Computed values

When an O atom (neighbours Ga at 1.85 Å (which has 4 O), Zn at 1.94 Å (4 O), Zn at 2.09 Å (4 O), Zn at 2.14 Å (2 O); 2.93 Å from the defect) at an O vacancy (charge 0; the missing O was bonded to 1 Ga and 2 Zn; nearest metals Zn at 1.3 Å, Ga at 1.8 Å, Zn at 2.8 Å, Ga at 3.0 Å and Zn at 3.1 Å) in a-GaZnO (Ga:Zn = 2:1) is calculated with LAK with a full core hole on r2SCAN geometries (remark: such values missed their lab check; a learned potential made the glass; includes a lasting rearrangement of the glass), the defect-induced shift of the same atom's O K-edge onset is 0.02 eV and the O K-edge XAS centroid shift vs. the same atom in the defect-free structure is -0.25 eV.